With r2SCAN+rVV10//rev-vdW-DF2, we obtain for the reaction Pt(Cp)* → Pt(cyclo[CCHCHCHCH])* + H* on Pt(111) (remark: this method puts whole depositions too far uphill; an adsorbate's ring lies on the surface, and has nearly left its metal) a reaction energy with each species adsorbed separately of -0.05 eV.
With optB88-vdW//rev-vdW-DF2, we obtain for the reaction Cu(hfac)* → Cu* + hfac* on Al/Cu-terminated θ-CuAl2(101) (hfac: hexafluoroacetylacetonate) (remark: this method puts whole depositions too far uphill; the surface itself rearranges) a reaction energy with each species adsorbed separately of -0.14 eV.
With RPBE//rev-vdW-DF2, we obtain for dissociation of adsorbed CH3Br into CH3* and Br* on Si-terminated Mo5Si3(110) (remark: not checked against measurements) a reaction energy with each species adsorbed separately of -1.68 eV.
Calculations on the reaction N2O* → N2* + O* on Mo(110) precovered with 1.8 CH2CHCHCH2 per nm² (1.12 nm² cell) with rev-vdW-DF2 (remark: not checked against measurements; the layer rearranges into a higher form than its reference, and a lower one may exist; an adsorbed state may be short-lived; it may split as it lands; the layer has a lower arrangement that the search missed) yield a reaction energy with each species adsorbed separately of -3.35 eV.
With r2SCAN+rVV10, we obtain for the reaction SbH3(g) → SbH2* + H* (dissociative adsorption) at the two atoms of one dimer (bare As and bare As) on bare GaAs(001)-c(4×4) (β structure) (the dimer is the middle one of its block, 1.28 nm² cell) (remark: not checked against measurements; other bonds change too) an E_rxn (product vs. separated reactants) of 0.66 eV.
Calculations on the decomposition step of surface-bound cyclic CH(SiCl2)CHCHCHCH to cyclic CH(SiCl)CHCHCHCH plus adsorbed Cl on Si/Ti-terminated Ti5Si3(0001) with RPBE//rev-vdW-DF2 (remark: not checked against measurements; the program warned about an electronic state) yield a reaction energy with each species adsorbed separately of -0.96 eV.
With HSE06-D3(BJ)//r2SCAN+rVV10, we obtain for the ligand transfer F* + TiCl4 → Cl* + TiFCl3, which hands Cl to the added Zn atom (originally bonded to 5 F) on ZnF2(110) with one added ZnF2 unit (1.65 nm² cell) (remark: not checked against measurements; the product has a lower form) a ΔE_r from the lowest-energy bound state found to the separated products of 1.61 eV.
With rev-vdW-DF2, we obtain for the reaction CFO* → CF* + O* on Rh(100) (remark: not checked against measurements) a reaction energy with each species adsorbed separately of -0.08 eV.